First-principles data

We ran DFT-r2SCAN on Sn4V6Zr in R-3m, No. 166 and found that its states at the Fermi level is 0.44 per eV per atom.

We ran DFT-r2SCAN on Al7Cu5Hf in Imm2, No. 44 and found that its states at the Fermi level is 0.22 per eV per atom.

We ran DFT-r2SCAN on Ag2Ga3Al6 in R-3m and found that its states at the Fermi level is 0.36 per eV per atom.

We ran r2SCAN+rVV10 on Ag5Ge2Te7 in C2 and found that its states at the Fermi level is 0.40 per eV per atom.